Calculated properties

With RPBE//PBE0-D3(BJ), we obtain for the gas-phase reaction SiCl3OC(CH3)(CHC(CH3)(O)) → CH3C(O)CHCCH2 + SiCl3OH (remark: the same calculation in ωB97M-V missed its lab check on main-group barriers) an enthalpy of activation at 298 K for a single step of 246.2 kJ/mol.
Calculations on a threefold-coordinated C atom with one dangling bond and three Si neighbours, near the interface between SiO$_2$ and the polar (0001) and (000-1) faces of 4H-SiC (model no. 2) (0.9 Å from the SiO$_2$/4H-SiC(000$\bar{1}$) C-face interface (interface 2), on the 4H-SiC side) with HISS (remark: one site in one model; one charge is only metastable; the same calculation in HSE06 failed its lab check) yield a (+1/0) charge transition level above the VBM of 4H-SiC of -0.22 eV.
Calculations on tricarbonyl(1,3-cyclohexadiene)ruthenium adsorbed on α-cristobalite SiO2(101) with 2.4 OSiMe3 and 2.4 OH per nm² (coverage 0.61 per nm², intact) with r2SCAN+rVV10 (remark: distant slab atoms move, so it may depend on the cell's size; one of several forms of this termination) yield an adsorbate net charge from Bader analysis of -0.01 e and a vacuum level shift upon adsorption of -0.33 eV.
With r²SCAN, we obtain for cleavage along the (0001) plane of molybdenum phosphide (MoP) [P$\bar{6}$m2] (WC-type, cleaved between atomic layers 1.59 Å apart to give P- and Mo-terminated surfaces) a decohesion stress at 0.15 Å opening without atomic relaxation of 26.4 GPa, a decohesion stress at 0.3 Å opening without atomic relaxation of 41.7 GPa, a decohesion stress at 0.45 Å opening without atomic relaxation of 47.9 GPa, a decohesion stress at 0.52 Å opening without atomic relaxation of 48.3 GPa, a decohesion stress at 0.6 Å opening without atomic relaxation of 47.6 GPa and a decohesion stress at 0.8 Å opening without atomic relaxation of 40.1 GPa.
Calculations on one Ta atom on suspended single-layer 1H-WS$_2$ with two vertically aligned S vacancies, one per face (at the saddle point for penetration through the sheet) with r2SCAN+rVV10 yield an out-of-plane distance from the center plane of the sheet of 0.00 Å, an atoms-in-molecules (AIM) charge on Ta of 0.77 e, a μ_Ta (Hirshfeld) of 0.47 Bohr magnetons, a net magnetic moment (spin) of 1 Bohr magnetons, a d$_{min}$(Ta–W) of 2.37 Å and a d$_{min}$(Ta–S) of 2.65 Å.
With r²SCAN, we obtain for an In atom (neighbours O at 2.05, 2.13, 2.16, 2.17 and 2.37 Å; H at 1.93 Å; nearest metal In at 3.03 Å; 1.93 Å from the defect) at interstitial H (charge -1; as H on metal; nearest metals In at 1.9 Å, In at 2.0 Å, In at 2.9 Å, In at 3.0 Å and In at 3.2 Å) in In$_2$O$_3$ (amorphous) (remark: not checked against measurements; a learned potential made the glass; usually not the lowest form at this charge; without the cell's charged background, about 0.2 eV higher per unit of positive charge; with the core hole its sign may differ) an initial-state In 1s core-level shift (CLS) from the mean In binding energy in the defect-free film of -0.43 eV and a change in the atom's initial-state In 1s binding energy on introducing the defect of -0.13 eV.
With RPBE, we obtain for boron at the coincidence-lattice interface of iridium (111) with the titanium-terminated (111) face of TiN (areal solute density 1/1.02 nm⁻², commensurate 16:13 surface cells, θ = 13.9°, ε(TiN) = 0.8%, 0.8%) (remark: the same calculation in r2SCAN missed its lab check; an idealized interface, with no sites tried inside the TiN; the conductor would break within itself first) a solute-induced change in the work of separation per solute atom in the Rice-Wang model, solute on the TiN side after fracture (negative = embrittling) of 0.74 eV.
Calculations on Cu(110) with one top-layer Cu atom replaced by B with BEEF-vdW on rescaled rev-vdW-DF2 geometries (remark: the same calculation in rev-vdW-DF2 missed its lab check on pure metals) yield an E$_{form}$(B_Cu) with respect to BH$_3$(g) − 3/2 H$_2$(g) and solid Cu of 0.34 eV.
With LAK on r2SCAN geometries, we obtain for the P63mc phase of GaN incorporating 1.2×10²¹ Sn atoms per cm³ in place of 2.78% of its Ga atoms (non-SOC calculation, ordered array of neutral impurities, host at its undoped r2SCAN lattice constants) (remark: not checked against measurements) an energy shift of the top of the valence band on doping, with the cores of the host atoms lined up of -0.044 eV, a spectral weight retained by the valence band edge of 98 %, a fraction of the valence band edge state on tin of 0.3 %, a conduction-band shift ΔE$_c$ relative to the undoped crystal, aligned at the host cores of -0.172 eV, a Bloch character retained by the conduction band edge of 97 % and a Sn-projected weight of the conduction-band edge of 3.9 %.
Calculations on an O atom (neighbours Zn at 1.95 Å (which has 3 O), Zn at 1.96 Å (4 O), Zn at 2.10 Å (4 O), Zn at 2.17 Å (5 O); 2.36 Å from the defect) at an O vacancy (charge +1; the missing O was bonded to 1 Ga and 2 Zn; nearest metals Zn at 1.5 Å, Zn at 1.8 Å, Ga at 2.9 Å, Zn at 3.0 Å and Zn at 3.5 Å) in amorphous ternary oxide containing gallium and zinc in a mole ratio of 1 to 5 with r²SCAN (remark: not checked against measurements; a learned potential made the glass; it may ionize in a larger cell; this form is never the stable one in HSE06) yield a one-third of the trace of the ¹⁷O hyperfine tensor of -65.4 MHz, a ¹⁷O hyperfine principal value (smallest in magnitude) of -54.6 MHz, a principal value of A(¹⁷O) with the second-largest magnitude of -54.8 MHz and a principal ¹⁷O hyperfine coupling constant of largest magnitude of -86.8 MHz.
Calculations on the first intermediate in the aqueous cleavage of the Si-H bond of Si(OH)3-H by OH⁻ (3 further explicit waters, etchant at 1 mol/L, associative path; at this point: adduct) with B3LYP-D4/C-PCM yield a length of the Si–H bond to the leaving group of 1.546 Å.
Calculations on a free-standing (001) film of 6 cation layers cut from β (C2/m) Ga2O3 (indexed on a 12.2 × 3.0 × 5.8 Å cell, 2×1 cell, with 1 × (O replaced by 2 F) on each face per 37 Å² cell) with r2SCAN+rVV10 (remark: not checked against measurements) yield an out-of-plane distance between metal-ion layers 1 and 2, numbered from each free surface and averaged over the two of 2.718 Å, an out-of-plane distance between metal-ion layers 2 and 3, numbered from each free surface and averaged over the two of 2.933 Å and an out-of-plane distance between metal-ion layers 3 and 4, numbered from each free surface and averaged over the two of 2.715 Å.
Calculations on gaseous NbF3 (name: niobium trifluoride) with CCSD(T)//ωB97X-D3(BJ) (remark: not checked against measurements; a ground state's spin is unsure) yield a vertical ionization energy of 8.71 eV, an AIE of 8.32 eV, an electron affinity (vertical) of 1.08 eV, an EA_adiab of 1.14 eV and a vertical detachment energy of the anion of 1.21 eV.
Calculations on perovskite SrTiO3 with 1 In for Ti and 1 Ta for Ti in 4 formula units (lowest arrangement found, stress-free, space group P1, pseudocubic axes a ≤ b ≤ c, single domain at 0 K and fixed strain) with GGA-PBEsol (remark: the same calculation in r2SCAN+rVV10 missed its lab check; the cell is polar, so this may be a frozen ferroelectric's response; omits the quantum motion that keeps real SrTiO3 non-polar) yield a mean static relative permittivity of 63.6, a static dielectric constant along a of 47.9, a static permittivity ε$_b$ of 61.6 and a static ε$_r$ along c of 81.3.
With ωB97M-V//r2SCAN+rVV10, we obtain for pyridine adsorbed on β-Si3N4(0001) with 6.0 OH and 6.0 NH per nm² (non-dissociative adsorption, θ = 0.67 nm⁻²) (remark: not checked against measurements; the surface is metastable, as it has a lower form) an adsorption energy E$_{ads}$ (negative = exothermic) of -0.76 eV.
Calculations on the reaction Ti(C6H6)2* → Ti(C6H6)* + C6H6* on Si-terminated TiSi(210) (axes b < c < a) with r2SCAN+rVV10//rev-vdW-DF2 (remark: the same calculation in rev-vdW-DF2 missed its lab check; DFT didn't follow the whole path) yield a transition-state energy relative to the adsorbed reactant of 0.60 eV and an energy of the activated complex relative to the reactant in the gas phase of -0.49 eV.
With HSE, we obtain for As on Al's site in alpha-Al2O3 [R-3c] (charge -3, spin 1/2, about C1 symmetry, nucleus: Al with 6 O at 1.83 to 1.98 Å, 4.56 Å from the atom with the most spin) (remark: this charge is never the stable one) a ²⁷Al C$_Q$ of -3.08 MHz, a nuclear quadrupole coupling asymmetry η of 0.62, a ∫(ρ↑ − ρ↓) dV over the atom's Voronoi cell of 0.006 electrons, a PAW-sphere s spin population of the atom of 0.002 electrons, a PAW-sphere p spin population of the atom of 0.002 electrons and an integrated d spin density inside the atomic PAW sphere of 0.001 electrons.
Calculations on the dissociation of AsO$_2$(OH)⁺ into AsO$_2$ and OH⁺ in the gas phase with ωB97M-V//ωB97X-D3(BJ) (remark: not checked against measurements) yield an energy of dissociation at 0 K of 4.61 eV.
With r2SCAN+rVV10 on rev-vdW-DF2 geometries, we obtain for an ordered monolayer of the alkyne C8H6 (R-C≡CH → RCC* + ½ H2, R = phenyl) on clean Mo(110) (remark: not checked against measurements; a small difference, which magnifies errors) a ΔE per added molecule (3.58 → 4.09 molecules/nm², ΔE < 0 favorable) of -3.6 eV and a ΔE per added molecule (4.09 → 4.77 molecules/nm², ΔE < 0 favorable) of -3.6 eV.
Calculations on the gas-phase dissociative electron attachment e⁻ + WOCl4(NCMe) → WOCl4⁻ + MeCN (NCMe: acetonitrile) with PBE0-D3(BJ)//ωB97X-D3(BJ) (remark: not checked against measurements) yield a thermodynamic threshold energy at 0 K of -2.88 eV.
With rev-vdW-DF2, we obtain for the reaction NH$_3$* + I* → NH$_2$* + HI* on Al-terminated Al$_3$Ta(110) (remark: this method missed its lab check; a lower minimum lies just before the saddle) an activation barrier with respect to the separately adsorbed reactants of 1.42 eV.
Calculations on the gas-phase dissociative ionization e⁻ + SnCl2(NMe2) → SnCl(NMe2) + Cl⁺ + 2 e⁻ with ωB97M-V//ωB97X-D3(BJ) (remark: not checked against measurements) yield a thermodynamic threshold energy at 0 K of 15.20 eV.
Calculations on the reaction 3/2 MoSi2(s) + Mo(N(CH3)2)4(g) → Si3N4(s) + 5/2 MoC(s) + H2(g) + 11/2 CH4(g) with optB88-vdW//rev-vdW-DF2 (remark: this method missed its lab check, putting depositions too far uphill) yield an electronic energy of reaction of -11.18 eV, a reaction Gibbs energy at 200 °C with all gaseous species at partial pressures of 1 bar of -14.71 eV, a reaction Gibbs energy at 300 °C with all gaseous species at partial pressures of 1 bar of -15.30 eV and a reaction Gibbs energy at 400 °C with all gaseous species at partial pressures of 1 bar of -15.88 eV.
Calculations on NiAl in the amorphous state (amorphized by a melt-quench cycle) with r2SCAN on PBEsol geometries (remark: a learned potential made the glass) yield a D(E$_F$) of 0.42 states/(eV atom) and an energy above the Pm-3m crystal of 0.234 eV/atom.
Calculations on the point defect $\mathrm{Cr_{Hf}}$ in monoclinic hafnia [P2$_1$/c] (most stable configuration of each charge state) with DD-r2SCAN (remark: the supercell may bias an open shell's anisotropy; not checked against measurements) yield a gradient of formation energy against tensile biaxial strain, (001) plane, charge -1, p-type limit (E$_F$ at VBM) of 82 meV/% and a dE_f/dε (uniaxial stress ∥ [100], tensile ε > 0, q = -1, E$_F$ = E$_{VBM}$) of -34 meV/%.
Calculations on the point defect $\mathrm{Zn_{i}}$ in α-germanium (net spin moment: 1 μB for charge +1, 0 μB for charge 0) with DD-r2SCAN (remark: such values missed their lab check) yield a reorganisation energy λ for q = +1, starting at the q = 0 equilibrium geometry of 0.01 eV, a Huang–Rhys factor on the q = +1 potential energy surface, starting from the q = 0 structure of 0.55, an effective phonon energy ħΩ in charge state +1, along the +1/0 configuration coordinate of 20 meV, a reorganisation energy λ for q = 0, starting at the q = +1 equilibrium geometry of 0.01 eV, a Huang–Rhys factor on the q = 0 potential energy surface, starting from the q = +1 structure of 0.54 and an effective phonon energy ħΩ in charge state 0, along the +1/0 configuration coordinate of 20 meV.
Calculations on AlN(10-10), with one NH2 on each top Al and one H on each top N, after adsorbing 4.3 HF per nm² (cell area 0.93 nm²) with r2SCAN+rVV10 (remark: from a provisional projection) yield an average ICOHP of the H-N bonds for added H coordinated to 1 N of -8.92 eV and a mean hydrogen–nitrogen bond order (ICOBI) for added hydrogen bound to 1 N of 0.87.
With HSE, we obtain for substitutional defect Ge_Mo in an unsupported 2H-MoSe$_2$ sheet one monolayer thick (remark: such values missed their lab check) a (-/2-) charge transition level above the VBM of 1.85 eV, a (-/2-) charge transition level below the CBM of 0.12 eV and a charge-state transition energy E(-1/-2) on the absolute vacuum scale of -3.87 eV.
With r2SCAN+rVV10, we obtain for bis(acetylacetonato)dicarbonylruthenium adsorbed on a full inhibitor layer of aniline (bound by aniline → C6H6N* + ½ H2; 1.9 per nm²) on clean Ru(0001) (supercell area of 1.57 nm²) a minimum interatomic distance between C of the adsorbed molecule and Ru of the substrate surface of 1.92 Å, a z(Ru, precursor) − z(top heavy atom, undisturbed layer) of 0.4 Å and a sum of the Bader net atomic charges over the adsorbed molecule of -1.40 e.
Calculations on the dissociation of adsorbed COOH to adsorbed CO and OH on N-terminated ε-TaN(10$\bar{1}$1) with rev-vdW-DF2 (remark: this method missed its lab check) yield a transition-state energy relative to the adsorbed reactant of 0.63 eV.
With rev-vdW-DF2, we obtain for the bond-breaking step that turns adsorbed Al(CH$_3$)Cl into adsorbed Al(CH$_3$) plus chlorine adatom on Al/Co-terminated CoAl(110) an Al-Cl bond length in the transition state (breaking bond) of 2.60 Å, a rigid-slab imaginary frequency at the first-order saddle point, given as a positive number of 66 cm⁻¹, a net QTAIM charge on the adsorbate in the transition state of 0.33 e and a zero-point energy correction to the forward activation energy of -0.01 eV.
Calculations on an In atom (bonded to 6 O; 2.93 Å from the defect) at interstitial H (charge -1; as a hydroxyl; nearest metals Zn at 2.4 Å, In at 2.5 Å, In at 2.6 Å, In at 2.9 Å and In at 3.1 Å) in amorphous In-Ga-Zn oxide (In:Ga:Zn = 5:1:3) with r²SCAN (remark: not checked against measurements; a learned potential made the glass; it may ionize in a larger cell; metals trap two of the electrons, and in HSE06 such forms are almost never as stable as charge +1; includes a lasting rearrangement of the glass; without the cell's charged background, about 0.2 eV higher per unit of positive charge; with the core hole its sign may differ) yield an initial-state In 1s core-level shift (CLS) from the mean In binding energy in the defect-free film of -0.27 eV and a change in the atom's initial-state In 1s binding energy on introducing the defect of -0.10 eV.